* SiH2(NEt2)2 adsorbed on a free monolayer of h-BN, coverage 0.74 per nm², intact: rev-vdW-DF2//r2SCAN+rVV10 (remark: not checked against measurements) adsorption energy (negative if bound) -0.60 eV
* non-crystalline In-Zn oxide of metal composition In:Zn = 1:5, Zn atom (with a share of the trapped electrons; neighbours O at 1.95 and 1.95 Å; nearest metal In at 2.60 Å; 4.07 Å from the defect) at interstitial H (charge -1; as a hydroxyl; nearest metals Zn at 2.5 Å, Zn at 2.5 Å, Zn at 2.6 Å, Zn at 2.7 Å and In at 2.9 Å): LAK on r2SCAN geometries (remark: such values missed their lab check; a learned potential made the glass; it may ionize in a larger cell; metals trap two of the electrons, and in HSE06 such forms are almost never as stable as charge +1; includes a lasting rearrangement of the glass) quadrupole coupling C_Q of ⁶⁷Zn 39.9 MHz, field-gradient asymmetry η 0.42
* MgZnO₂ in No. 26, substitutional Ru on the Mg site, an ordered alloy, with the pure elements as reservoirs: rev-vdW-DF2 with HSE06 band edges (remark: not checked against measurements) formation energy with Fermi level in mid gap 6.17 eV, most stable charge with Fermi level in mid gap 2 e
* reaction Mo(N(CH₃)₂)4(g) + 2 SiH₃CH₃(g) → MoSi₂(s) + 4 CH₃NCH₂(g) + 5 H₂(g) + 2 CH₃(g): optB88-vdW//rev-vdW-DF2 (remark: this method missed its lab check, putting depositions too far uphill) electronic reaction energy 6.33 eV, reaction free energy with each gas at 1 bar (200 °C) 0.19 eV, reaction free energy with each gas at 1 bar (300 °C) -0.88 eV, reaction free energy with each gas at 1 bar (400 °C) -1.97 eV
* α-alumina, substitutional Mo on the Al site, charge +2, spin 1/2, about C1 symmetry: r2SCAN on HSE06 geometries net spin on all the Al atoms 0.02 electrons, net spin on all the Mo atoms 0.78 electrons, net spin on all the O atoms 0.20 electrons
* InGaAs2, recoiling In atom, CuAu-ordered zinc blende structure, bonded to 4 As, 144-atom cell at 0 K, kicked along [1 0.68 -0.52], 62° from pointing at a bonded neighbour, on a line that passes 1.3 Å from the As atom 4.7 Å ahead, one trajectory after a recoil of 10.9 eV: r2SCAN (remark: not checked against measurements) energy stored in the relaxed damage 4.80 eV
* amorphous SiO2 with 4.1 OH per nm², reaction (O)2BCl* + H2O → (O)2B(OH)* + HCl (co-reactant's ligand exchange; following O-H* + BCl3 → O-BCl2* + HCl and then O-H* + O-BCl2* → (O)2BCl* + HCl; the grafted B is bonded to two O of the surface), 1.45 nm² cell: rev-vdW-DF2//r2SCAN+rVV10 (remark: r2SCAN+rVV10 missed its lab check on barriers; one patch of a glass that a learned potential made) activation barrier (from the adsorbed state) 0.38 eV, transition-state energy (relative to the separated reactants) -0.04 eV, reverse barrier (from the adsorbed products) 0.65 eV, overall barrier (largest rise from any state to a later one, desorption included) 0.38 eV
* Si_Hf defect in a Mo(110)/monoclinic HfO₂(010)/Mo(110) capacitor (O excess of 5.6 nm⁻²), 10.6 Å from the electrode's outer plane at interface 2, in the monoclinic HfO2, at a site bonded to 7 O, 9.4×10¹³ per cm²: LAK (remark: one site in one model; not checked against measurements) formation energy at the electrode's Fermi level (against Si and hcp Hf) 4.69 eV
* CoSi in P213, B20 structure, in shear on (001) along [100], other stresses relaxed: RPBE true shear stress (at 1.4% shear strain) 1.62 GPa, true shear stress (at 3.5% shear strain) 4.03 GPa, true shear stress (at 7% shear strain) 7.88 GPa, true shear stress (at 10.5% shear strain) 11.3 GPa, true shear stress (at 14% shear strain) 14.2 GPa, true shear stress (at 17.5% shear strain) 15.9 GPa
* β-Si₃N₄(0001) with NH₂ and NH coverages of 6.0 and 6.0 nm⁻², etch step (*N)2(*NH)Si(CH3) + HF(g) + H2O(g) → (*N)2(*NH)SiF + CH4(g) + H2O(g) (HF replacing CH3, with H2O as the proton's relay), 1.50 nm² cell: HSE06-D3(BJ)//r2SCAN+rVV10 with a CCSD(T) cluster correction (remark: r2SCAN+rVV10 missed its lab check on barriers; a proton is already shared or passed in the adsorbed state) activation barrier (from the adsorbed state) 2.42 eV
* gold in No. 225, substitutional Cr on the Au site at the 1/2⟨110⟩ 60° dislocation, Burgers vector 1/2⟨110⟩, line along ⟨110⟩, glide plane (111), one defect per 8.7 Å of line: PBEsol distance from Cr to its nearest atom (at the core) 2.78 Å, Löwdin charge of Cr (at the core) 0.31 e, Hirshfeld moment of Cr (at the core) 3.51 μB, distance of its best site from the core's centre 5.5 Å, excess Voronoi volume of its best site in the clean core -0.7 %
* TiSi₂O₆ glass, one CO molecule, at one cell's lowest site, centred 2.5 Å from the nearest atom of the undisturbed glass, closest contact C to Ti 2.41 Å: PBE0-D3(BJ) on r2SCAN+rVV10 geometries (remark: not checked against measurements; a learned potential made the glass; bonds of the glass change; counted from a lower form of the glass) solution energy (from the free gas, negative if bound) -0.34 eV
* clean GaN(101̄0) surface, reaction NH3(g) → NH2* + H* (dissociative adsorption; NH2 goes to the B atom and H to the N atom) at two bonded surface atoms (bare B and bare N), 1.32 nm² cell: HSE06-D3(BJ)//r2SCAN+rVV10 (remark: not checked against measurements; the adsorbed state is at another site) adsorption energy before reaction (negative if bound) -1.73 eV
* a-SiC:H with 42 at.% H (modeled as Si₄₀C₄₄H₆₀), reaction Si-C + H2S → Si-SH + H-C of one molecule with one Si-C bond, at one 1.88 Å bond picked as typical, with the attacked Si bonded to 4 C, and the leaving C to 2 H and 2 Si at angles of 107°, 108° and 111° to the bond: rev-vdW-DF2 on r2SCAN+rVV10 geometries (remark: not checked against measurements; the glass is a bond-switching model) energy of the molecule beside the bond before it reacts (relative to the free gas and the empty glass) -0.21 eV
* H abstraction step Mo(N(CH₃)₂)4* → Mo(CH₃NCH₂)(N(CH₃)₂)3* + H* on molybdenum(110) at a CO precoverage of 9.1 nm⁻², 1.75 nm² cell: harmonic transition-state theory on RPBE//rev-vdW-DF2 (remark: may be too fast, as any rise to the separated fragments isn't counted) log10 of the forward rate constant in s⁻¹ (200 °C) 8.7, log10 of the forward rate constant in s⁻¹ (300 °C) 9.5, log10 of the forward rate constant in s⁻¹ (400 °C) 10.1
* am-HfO₂ with a surface F concentration of 6.7 at./nm², C atom (bonded to 3 H and C; one of 2 alike) of intact adsorbed acetylacetone (enol), coverage 0.84 per nm²: PBEsol ΔSCF on r2SCAN+rVV10 geometries (remark: not checked against measurements; one small patch, and a learned potential made the glass; the surface is metastable, as it has a lower form) core-level C 1s binding-energy shift (relative to C bonded to 3 H and C in gaseous Hacac, a mean over 2 such atoms) 0.36 eV